[r2SCAN+rVV10//rev-vdW-DF2] loss of one H atom from adsorbed (CH3)3CNH to the Mo(111) surface, leaving (CH3)3CN* and H* (remark: not checked against measurements): surface reaction energy ΔE, each adsorbate in its own cell = -0.17 eV
[rev-vdW-DF2//r2SCAN+rVV10] bare Ru(0001), reaction Ru(EtCp)2 → C14H17Ru* + H* (by C-H scission; Ru(EtCp)2 = bis(ethylcyclopentadienyl)ruthenium) at a full inhibitor layer of chlorotrimethylsilane (bound by SiMe3Cl → SiC3H8Cl* + ½ H2; 1.9 per nm²), 1.57 nm² cell (remark: not checked against measurements; other bonds change too; the inhibitors move aside, over an unknown barrier): reaction energy with the products still adsorbed, referenced to the separated reactants = -1.51 eV
[r2SCAN+rVV10] methylated amorphous SiO2 (a model of SiOCH), with 2.8 Si-CH3 and 1.4 OH per nm², reaction O-H* + Ru(dmpd)2 → O-Ru(dmpd)* + Hdmpd (Ru(dmpd)2 = bis(2,4-dimethylpentadienyl)ruthenium) at a full inhibitor layer of bis(dimethylamino)dimethylsilane (bound by SiMe2(NMe2)2 + H* → SiC4H12N* + C2H7N; 0.7 per nm²), 1.45 nm² cell (remark: not checked against measurements; one patch of a glass that a learned potential made; the slab may have a lower form): reaction energy with the products still adsorbed, referenced to the separated reactants = 1.76 eV, reaction energy including product desorption, relative to the separated reactants = 1.48 eV
[HSE06-D3(BJ)//r2SCAN+rVV10] amorphous Si2N2O slab bearing NH2 (1.7 nm⁻²), OH (3.4 nm⁻²) and NH (3.4 nm⁻²), reaction O-H* + MoOCl4 → O-MoOCl3* + HCl, 1.18 nm² surface unit cell (remark: not checked against measurements; its edge-sharing tetrahedra may be unusually reactive; one patch of a glass that a learned potential made; the adsorbed by-product has given its proton to another atom; the slab has a lower form): reaction energy with the products still adsorbed, referenced to the separated reactants = -1.39 eV, energy cost of desorbing the volatile by-product = 0.72 eV
[RPBE//rev-vdW-DF2] *Mo(NH)Br2 → *Mo(HBr)NBr on β-Mo2N(001) (Mo/N termination) (remark: this method puts whole depositions too far uphill): surface reaction energy ΔE, each adsorbate in its own cell = 1.54 eV
[rev-vdW-DF2] the reaction Ni(Cp)* → Ni* + (Cp)* on Al/Ni-terminated NiAl(110) precovered with 12.8 Al per nm², 0.94 nm² cell (remark: this method puts whole depositions too far uphill; the surface itself rearranges): surface reaction energy ΔE, each adsorbate in its own cell = -0.15 eV
[optB88-vdW//rev-vdW-DF2] reaction Al(CH3CH(CH2)CH3)(Cp)* → Al(CH3CH(CH2)CH3)* + (Cp)* on Al-terminated Al3Ta(110) (remark: this method puts whole depositions too far uphill): surface reaction energy ΔE, each adsorbate in its own cell = 0.07 eV
[optB88-vdW//rev-vdW-DF2] reaction Al(acac)(CH3)* → Al(CH3)* + acac* on Rh(211), acac: acetylacetonate (remark: this method puts whole depositions too far uphill): surface reaction energy ΔE, each adsorbate in its own cell = 0.43 eV